Calculated properties

Within r2SCAN, an Au_Rh center in ScMnRh2 (Fm-3m, #225) (substitution level 1/16) is found to have an a-axis length of 6.269 angstrom, an average bond length at the dopant site (8 nearest neighbors) of 2.774 angstrom and a volumetric strain based on volume per atom of 1.155 %.
Mg3LuSc2N3O3 (C2/m, #12) was studied in PBEsol, where its bulk elastic modulus equals 177 GPa.
2H-ScCuO2 was studied in HSEsol, where its calculated maximum gap around the Fermi energy equals 3.637 eV and its calculated occupied-unoccupied gap equals 3.637 eV. In experiments on ScCuO2 (phase not stated), the band gap is 3.5 eV.
Within MS-B86bl, the (001) surface of AmP (Fm-3m) (8.4 Å film) is found to have a magnetic moment per atom of 3.00 Bohr magnetons per atom.
A Ta_Ni center in ilmenite NiTiO3 (R-3, #148) (substitution level 1/8) was studied in r²SCAN+rVV10 (remark: not the ground state), where its net magnetic moment of the simulation cell (spin only) equals 11 μ_B and its highest spin moment of any atom equals 1.598 μ_B.
Within N12, the (100) facet of Rb3AuSn4 (Pmmn, #59) (film 17.7 angstroms in thickness) (remark: doubtful: it includes the strain energy of another functional's geometry) is found to have a γ_surf of 0.19 J m⁻².
A neutral Al_Y center (4-fold site) in Y5InAl2 (Fmmm, #69) (32 atoms per supercell) was studied in r2SCAN, where its mean density of states in a window of roughly ±0.4 eV centred on EF equals 0.858 states/eV per atom.
The (101) facet of CsPbCl2Br (P4/mbm, #127) (film 9.4 angstroms in thickness) was studied in r²SCAN+D3(BJ) (remark: doubtful: it includes the strain energy of another functional's geometry), where its γ_surf equals 0.25 J m⁻².